Crystal & Space group & System & Method & Remark & Result \\
\hline
(0001) face of beta-Si$_{3}$N$_{4}$ carrying 6.0 NH$_{2}$ sites and 6.0 NH sites per nm² & - & band of the C-C stretch of CH2 bonded to C and Si (mixed with the C-C stretch of CH3 bonded to C; rock of CH3 bonded to C; the lower in wavenumber of 2 such; one mode per cell) at the reacting site after the step N-H* + Si(nPr)(OMe)3 → N-Si(nPr)(OMe)2* + MeOH, A$_{cell}$ = 1.5 nm² & rev-vdW-DF2 & such values missed their lab check in r2SCAN+rVV10; the product may have lower forms & harmonic vibrational frequency 883 cm⁻¹ \\
α-cristobalite SiO$_{2}$(101) surface with 4.9 single silanol groups per nm² & - & band of the bend of OH bonded to Hf and Si (one mode per cell) at the reacting site after the step O-HfCl3* + H2Se → O-HfCl2(SeH)* + HCl (earlier: HfCl4 binds at O-H and loses Cl as HCl), A$_{cell}$ = 1.6 nm² & HSE06-D3(BJ) & such values missed their lab check in r2SCAN+rVV10; the product may have lower forms & harmonic vibrational frequency 1107 cm⁻¹ \\
cubic Y$_{2}$O$_{3}$ & Ia$\bar{3}$, no. 206 & Si$_{\mathrm{Y}}$–F$_{\mathrm{O}}$ pair, charge 0, C1 symmetry, local vibrational mode: the 3rd highest of 3 & PBEsol at r2SCAN's lattice & its lab check passed, but had no case like this & harmonic frequency 671 cm⁻¹ \\
α-Al$_{2}$O$_{3}$(0001) (hydroxylated, bridging OH: 15.3 nm⁻²) & - & band of the bend of CH bonded to two C (the 3rd highest in wavenumber of 9 such; 2 modes per cell) at the reacting site after the step O-H* + SiPh(OMe)3 → O-SiPh(OMe)2* + MeOH, A$_{cell}$ = 1.4 nm² & rev-vdW-DF2 & such values missed their lab check in r2SCAN+rVV10; the product may have lower forms & intensity-weighted mean harmonic frequency 1168 cm⁻¹ \\
otherwise H-terminated Si(110) & - & band of the Ge-Si stretch of SiH2 bonded to Cl and Ge (one mode per cell) at the reacting site after the step SiH2Cl2(g) → SiH2Cl* + Cl* (at two bonded surface atoms (bare Si and bare Ge)), A$_{cell}$ = 1.3 nm² & rev-vdW-DF2 & the product may have lower forms; less sure, as it couples to atoms that were held & harmonic vibrational frequency 314 cm⁻¹ \\
bare ruthenium (0001) substrate & - & band of the symmetric W-C stretch of C bonded to O and W (one mode per cell) at the reacting site before the step W(CO)5* → W(CO)4* + CO* (earlier: W(CO)6 dissociates at its bond to CO), A$_{cell}$ = 1.0 nm² & rev-vdW-DF2 & such values missed their lab check in r2SCAN+rVV10 & harmonic vibrational frequency 427 cm⁻¹ \\
bare molybdenum (110) substrate & - & band of the bend of SiH bonded to three Mo (the higher in wavenumber of 2 such; one mode per cell) at the reacting site before the step Cl* + SiH3* → SiH3Cl (earlier: SiH3Cl dissociates at its bond to Cl), A$_{cell}$ = 1.1 nm² & r2SCAN+rVV10 & such values missed their lab check in r2SCAN+rVV10 & harmonic vibrational frequency 656 cm⁻¹; harmonic wavenumber with deuterium substituted for hydrogen 482 cm⁻¹ \\
wurtzite GaN & - & Be$_{\mathrm{i}}$–Fe$_{\mathrm{Ga}}$ pair, charge +1, Cs symmetry, local vibrational mode: the 4th highest of 7, in a phonon gap & DFT (r2SCAN) & its lab check passed, but had no case like this & harmonic frequency 500 cm⁻¹ \\
otherwise H-terminated Ge(110) & - & band of the bend of GeH bonded to three Ge (2 modes per cell) beside the reacting site before the step PH3(g) → PH2* + H* (at two bonded surface atoms (bare Ge and bare Ge)), A$_{cell}$ = 1.4 nm² & r2SCAN+rVV10 & - & intensity-weighted mean harmonic frequency 579 cm⁻¹; harmonic wavenumber with deuterium substituted for hydrogen 413 cm⁻¹ \\
hydroxylated m-HfO$_{2}$($\bar{1}$11) with 2.3 terminal and 2.3 bridging OH groups per nm² & - & loss peak (mostly the O-H stretch of OH bonded to Hf) in the infrared difference spectrum (after less before, reacting groups only, field normal to the surface, 20 cm-1 line width) of the step O-H* + SiH3(NSi2H6) → O-SiH3* + disilazane, A$_{cell}$ = 1.3 nm² & r2SCAN+rVV10 & such values missed their lab check in r2SCAN+rVV10; the product may have lower forms & harmonic vibrational frequency 3809 cm⁻¹ \\
amorphous InGaZnO4 with 6.9 OH per nm² & - & band of the antisymmetric deformation of CH3 bonded to Si (4 modes per cell) at the reacting site after the step O-H* + O-SiMe2(NMe2)* → (O)2SiMe2* + HNMe2 (earlier: SiMe2(NMe2)2 binds at O-H and loses NMe2 as HNMe2), 1.2 nm² cell & DFT (PBEsol) & such values missed their lab check in r2SCAN+rVV10; one small patch, and a learned potential made the glass; the product may have lower forms & intensity-weighted mean harmonic frequency 1383 cm⁻¹ \\